{"formula": "bare RuAl(110)", "case": "I atom (bonded to 2 Ru and Al of the surface) of reacted SiH2I2 (split into SiH (on Ru), H (on Ru), I (on Ru) and I (on Al and Ru)), coverage 1.00 per nm²", "xc": "r²SCAN+rVV10", "remark": "other products may be lower", "shortest I–Ru bond length to the surface [Å]": 2.72, "longest I–Ru bond length to the surface [Å]": 2.73, "interatomic distance of the I-Al bond (adsorbate to substrate) [Å]": 2.98, "height z (z = 0 at the top heavy atom of the adsorbate-free surface) [Å]": 2.3}